First-principles data

- ordered GaP0.75As0.25 in #38: DFT (LDA) volume 20.3 Å³/atom
- ScAuGe in P63mc, +0.5% uniaxial strain along [11-20]: DFT (PBEsol) (remark: doubtful) dimensionless electron–phonon coupling λ_el-ph 0.257, electron mean free path at 300 K 49.71 nm
- MgCd2HgTe4 in Pm: hybrid DFT (HSE06) volume 34.9 Å³/atom
- SnPb3 in #115: DFT (PBEsol) electronic density of states near the Fermi level (within about 0.4 eV) 0.260 states/eV per atom, highest Gamma-point phonon wavenumber of the calculated cell 138.6 cm^-1, mixing energy relative to Sn and Pb in the Fd-3m structure 18.42 meV/atom